Computed values

We ran r²SCAN on B₂BeMn₂ (No. 65) and found that its volume is 8.3 Å³/atom.